Calculated properties

Formula, Space group, Theory, Mean Hg-site bond distance (CN = 3) [angstrom]
PbHgSe2, Cm, r2SCAN+rVV10, 2.626